GGA-PBEsol run on Ga3As2Sb (P3m1), Sn substituting for Sb (site 1 of 2), 1 in 6 finished: theoretical gap between filled and empty levels = 0.000 eV
GGA-PBEsol run on GaAl5P4Sb2 (P1, #1), neutral phosphorus-site vacancy (V_P) (site 2 of 4), 24-site supercell (remark: doubtful: the moment doesn't fit the electron count, so bands are partly filled on this k-mesh) finished: theoretical gap between filled and empty levels = 0.000 eV
PBE0 run on ordered Hf0.5Ti0.5GeO4 (Immm, #71), neutral oxygen-site vacancy (V_O) (next to 2 Ge and 1 Ti), 36-site supercell finished: theoretical gap between filled and empty levels = 2.106 eV
GGA-PBEsol run on cesium silver bismuth bromide double perovskite, sodium replacing silver (Na_Ag), 1 in every 4 substituted finished: theoretical gap between filled and empty levels = 1.104 eV
PBEsol+U run on rokühnite (H4FeO2Cl2) finished: theoretical gap between filled and empty levels = 2.106 eV
LDA run on Hf3SSe5 (P3m1, #156) finished: theoretical gap between filled and empty levels = 0.147 eV, theoretical widest gap near the Fermi level = 0.213 eV
GGA-PBE run on W2MoSi6 (C222, #21), tantalum replacing molybdenum (Ta_Mo), 1 in every 4 substituted finished: theoretical gap between filled and empty levels = 0.000 eV
r2SCAN+rVV10 run on InGa3S4 (P3m1), Sn substituting for Ga (site 1 of 3), 1 in 12 finished: theoretical gap between filled and empty levels = 0.000 eV
LDA run on YSc2N3 (P4/mmm, #123), neutral yttrium on the scandium site (Y_Sc) (site 3 of 3), 48-site supercell finished: theoretical gap between filled and empty levels = 0.000 eV
B3LYP run on InGaAlP3 (P3m1, #156), cadmium replacing indium (Cd_In), 1 in every 4 substituted finished: theoretical gap between filled and empty levels = 0.000 eV
r²SCAN run on YScN2 (P4/mmm, #123), neutral interstitial nitrogen (N_i), 32-site supercell finished: theoretical gap between filled and empty levels = 0.000 eV
r²SCAN run on Y2Sc3N5 (Immm, #71), carbon replacing nitrogen (C_N) (site 1 of 3), C doping level: 20% finished: theoretical gap between filled and empty levels = 0.000 eV
GGA-PBEsol run on ordered In0.75Al0.25N (P3m1, #156), lead replacing indium (Pb_In) (site 1 of 3), 1 in every 12 substituted finished: theoretical gap between filled and empty levels = 0.000 eV
GGA-PBEsol run on SnGeO4 (Cmmm), neutral Ge vacancy, 24-atom cell finished: theoretical gap between filled and empty levels = 0.000 eV
WC run on SnSi5 (P3m1, #156), arsenic replacing tin (As_Sn), 1 in every 4 substituted finished: theoretical gap between filled and empty levels = 0.000 eV
r²SCAN run on Mg3Zn3Se5O (R3, #146), neutral selenium-site vacancy (V_Se) (site 2 of 3), 24-site supercell finished: theoretical gap between filled and empty levels = 2.196 eV
HSEsol run on spinel Sn3N4 (Fd-3m), Bi substituting for Sn (4-fold site), 1 in 12 finished: theoretical gap between filled and empty levels = 0.000 eV
SCAN run on ordered Sn0.5Ge0.5Se0.5Te0.5 (Pmm2, #25), -0.75% biaxial strain in the (001) plane, indexed on the ordered cell finished: theoretical gap between filled and empty levels = 0.142 eV
HSE06@PBE run on α-cristobalite GeO2 (P41212), neutral Ge vacancy, 24-atom cell finished: theoretical gap between filled and empty levels = 2.742 eV, net spin moment of the cell = 4 μB, largest spin moment on one atom = 0.597 μB
GGA-PBEsol run on InGa4AlAs6 (P3m1, #156), sulfur replacing arsenic (S_As) (site 5 of 6), S doping level: 16.7% finished: theoretical gap between filled and empty levels = 0.000 eV
PBE+D3(BJ) run on ordered MoS0.5Se0.5Te (P3m1, #156) finished: theoretical gap between filled and empty levels = 0.191 eV
LDA run on GaS (R-3m), C substituting for Ga, 12.5% C finished: theoretical gap between filled and empty levels = 0.000 eV
GGA-PBEsol run on In3P2As (P3m1, #156), silicon replacing phosphorus (Si_P) (site 2 of 2), 1 in every 8 substituted finished: theoretical gap between filled and empty levels = 0.000 eV
HSE run on ordered W0.5Mo0.5S0.5Te1.5 (P3m1, #156), neutral sulfur-site vacancy (V_S), 24-site supercell (remark: doubtful: the step to a band edge, which was taken from another method's bands, may not hold here) finished: theoretical gap between filled and empty levels = 0.000 eV